Crystal & Space group & System & Theory & Remark & Result \\
\hline
Ca$_{3}$SeC$_{3}$ & Cmmm & +1% [010] uniaxial strain & vdW-DF-C09 & - & volume 21 Å³ per atom \\
SrPb$_{2}$O$_{2}$I$_{2}$ & C2/m & - & r2SCAN+rVV10 & - & lattice constant a 13.42 Å; lattice constant b 4.102 Å; lattice constant c 8.702 Å; density 6.635 g/cm³; mean distance to the nearest neighbour 2.556 Å; β of the conventional cell 124.6 ° \\
MgAl$_{2}$Se$_{4}$ & R$\bar{3}$m & - & PET-OMat-S+D3(BJ) (machine-learned potential) & - & volume 24 Å³ per atom \\
BaTlSb & Cmc2$_{1}$ & - & PBEsol & doubtful & static permittivity 18 \\
Sr$_{2}$MgPbS$_{4}$ & P2/m & - & r2SCAN & - & theoretical smallest direct gap 2.667 eV \\
Al4NAs3 & Amm2 & +1.5% biaxial strain in the (001) plane & r2SCAN & doubtful: the average over energy may be far from the value at the Fermi level itself, and can even change the other way & density of states within about 0.2 eV of the Fermi level 0.079 states/eV per atom \\
NiSnSb & F$\bar{4}$3m & - & N12 & - & energy of formation -0.2 eV per atom \\
ordered ZnSe$_{0.5}$Te$_{0.5}$ & R$\bar{3}$m & lattice fixed to that of Sn$_{2}$SeTe & PBEsol & doubtful: a control may not isolate what it is meant to, or may not be quite as described; without LO-TO splitting & top optical phonon 108 cm⁻¹ \\